## a-SiO2 with 1.4 free OH/nm², one impact of a neutral 25 eV Ar atom, incident along the normal, aimed at a point 0.1 Å from the highest Si atom, on a line that passes 1.28 Å from O at the top and 1.96 Å from H 0.1 Å above the top, slab at 0 K, depths below the host's highest atom, negative above it
r2SCAN molecular dynamics results
remark: one trajectory, not a mean; a learned potential made the glass
kinetic energy of the target slab 65.8 fs into the simulation: 10.92 eV
kinetic energy of the target slab 80.8 fs into the simulation: 9.23 eV
kinetic energy of the target slab 95.8 fs into the simulation: 8.50 eV
kinetic energy of the target slab 136 fs into the simulation: 10.57 eV

## pristine W(100), one impact of a neutral 15 eV He atom, incident along the normal, on a line that passes 0.19 Å from W 1.5 Å below the top and 0.21 Å from W 4.7 Å below the top, slab at 0 K, depths below the host's highest atom, negative above it
r2SCAN molecular dynamics results
remark: one trajectory, not a mean
kinetic energy of the target slab 14.7 fs into the simulation: 0.36 eV
kinetic energy of the target slab 18.3 fs into the simulation: 0.96 eV
kinetic energy of the target slab 23.8 fs into the simulation: 0.99 eV
kinetic energy of the target slab 26.4 fs into the simulation: 0.95 eV
kinetic energy of the target slab 28.9 fs into the simulation: 0.90 eV
kinetic energy of the target slab 33.9 fs into the simulation: 0.77 eV

## graphite(0001) surface, one impact of a neutral 42 eV Ar atom, normal incidence, impact parameters 0.08 and 1.36 Å to two top-layer C atoms, slab at 0 K, depth measured from the topmost host atom, positive inward
r2SCAN molecular dynamics results
remark: one trajectory, not a mean
kinetic energy of the target slab 172.7 fs into the simulation: 17.22 eV
kinetic energy of the target slab 257.1 fs into the simulation: 10.72 eV

## pristine Pt(111), one impact of a neutral 6.8 eV Xe atom, approach at 45° from perpendicular, extrapolated incoming path passing two first-layer Pt atoms at 0.89 and 1.11 Å, target temperature 0 K, depth increasing inward from the highest host atom
r2SCAN molecular dynamics results
remark: one trajectory, not a mean
kinetic energy of the target slab 1.3 fs into the simulation: 0.00 eV
kinetic energy of the target slab 24 fs into the simulation: 0.00 eV
kinetic energy of the target slab 44.4 fs into the simulation: 0.00 eV
kinetic energy of the target slab 64.8 fs into the simulation: 0.00 eV
kinetic energy of the target slab 85.6 fs into the simulation: 0.01 eV
kinetic energy of the target slab 107.9 fs into the simulation: 0.18 eV

## Mo(110), with half a layer of O in threefold hollows (2×1), one impact of a neutral 25 eV Ar atom, target at 0 K, bombarded at normal incidence, line of incidence 0.72 Å from O (1.1 Å above the surface) and 0.97 Å from Mo (0.1 Å deep), depth zero at the highest host atom, negative on the vacuum side
r2SCAN molecular dynamics results
remark: one trajectory, not a mean
kinetic energy of the target slab 311.5 fs into the simulation: 5.99 eV

## clean (100) surface of silicon with buckled dimers in a p(2×2) arrangement, one impact of a neutral 25 eV Ar atom, incidence along the surface normal, impact parameter 1.79 Å with respect to first-layer Si and 0.84 Å with respect to Si at 1.4 Å depth, surface temperature 0 K, depth counted downward from the top host atom
r2SCAN molecular dynamics results
remark: one trajectory, not a mean
kinetic energy of the target slab 1.2 fs into the simulation: 0.00 eV
kinetic energy of the target slab 7.1 fs into the simulation: 0.00 eV
kinetic energy of the target slab 13 fs into the simulation: 0.01 eV
kinetic energy of the target slab 19.1 fs into the simulation: 0.08 eV
kinetic energy of the target slab 25.4 fs into the simulation: 0.46 eV
kinetic energy of the target slab 32.3 fs into the simulation: 1.67 eV

## pristine Cu(111), one impact of a neutral 25 eV Ar atom, arriving at 90° to the surface plane, directed at a point 0.1 Å from the center of the broadest gap among the uppermost atoms, line of approach 1.36 and 1.47 Å from two top copper atoms, target at 0 K, depths beneath the host's outermost atom, negative toward the vacuum
r2SCAN molecular dynamics results
remark: one trajectory, not a mean
kinetic energy of the target slab 1.2 fs into the simulation: 0.00 eV
kinetic energy of the target slab 7.1 fs into the simulation: 0.00 eV
kinetic energy of the target slab 13 fs into the simulation: 0.00 eV
kinetic energy of the target slab 19.1 fs into the simulation: 0.01 eV
kinetic energy of the target slab 25.5 fs into the simulation: 0.28 eV
kinetic energy of the target slab 30.1 fs into the simulation: 1.84 eV

## fluorinated monoclinic HfO2(-111), with 18.3 F per nm², one impact of a neutral 5 eV F atom, incident along the normal, on a line that passes 1.14 Å from F 1.0 Å above the top and 1.30 Å from Hf 0.5 Å below the top, slab at 0 K, depths below the host's highest atom, negative above it
r2SCAN molecular dynamics results
remark: the total energy wasn't well conserved; one trajectory, not a mean
kinetic energy of the target slab 1.3 fs into the simulation: 0.00 eV
kinetic energy of the target slab 10.1 fs into the simulation: 0.00 eV
kinetic energy of the target slab 18.9 fs into the simulation: 0.02 eV
kinetic energy of the target slab 25.9 fs into the simulation: 0.53 eV
kinetic energy of the target slab 29.1 fs into the simulation: 1.04 eV
kinetic energy of the target slab 40.8 fs into the simulation: 1.21 eV

## rearranged form of amorphous Si3N4 with NH2 and NH, one impact of a neutral 5 eV H atom, incident along the normal, on a line that passes 1.12 Å from N 4.2 Å below the top and 0.41 Å from Si 5.2 Å below the top, slab at 0 K, depths below the host's highest atom, negative above it
r2SCAN molecular dynamics results
remark: the total energy wasn't well conserved; one trajectory, not a mean; a learned potential made the glass
kinetic energy of the target slab 12.5 fs into the simulation: 0.01 eV
kinetic energy of the target slab 14.6 fs into the simulation: 0.02 eV
kinetic energy of the target slab 18.1 fs into the simulation: 0.22 eV
kinetic energy of the target slab 23.1 fs into the simulation: 0.40 eV
kinetic energy of the target slab 34.5 fs into the simulation: 0.33 eV
kinetic energy of the target slab 46.3 fs into the simulation: 0.32 eV